Computed values

Compound; Symmetry; System; Functional; Result
Al₄GeTe; P4/nmm, tetragonal; -; r²SCAN, with independent particles; "extinction coefficient k of the film at 193 nm 2.28; thin-film refractive index (n) at λ = 193 nm 0.56; thickness for OD 3 at 193 nm 51 nm"
Os₂MgO₆; P4₂/mnm, tetragonal; -; DFT-r2SCAN; theoretical band gap 0.36 eV
CuSrAsF; P4/nmm, tetragonal; -; r²SCAN+rVV10; average volume per atom 17.8 Å3/atom
Mo₂O₅Cl₂; Cmc2₁, orthorhombic; -; an independent-particle absorption spectrum (r²SCAN, shifted to HSE06's gap); "theoretical absorption onset relative to the band gap 0.20 eV; double refraction for 589 nm light 0.420; real part of the complex refractive index at 589 nm 2.33"
wurtzite GaSb; P63mc; (10-10) surface; DFT-r2SCAN; surface energy σ 0.47 J m-2
Os₂ScSb; Fm3̄m, cubic; -; DFT-r2SCAN; formation energy -0.21 eV/atom
Ca4SbBr5; P2/m; -; DFT-HSE06; theoretical direct gap Eg^dir 2.08 eV
Ni₃Te₄; R3̄m, rhombohedral; -; r²SCAN+rVV10; incompressibility 60 GPa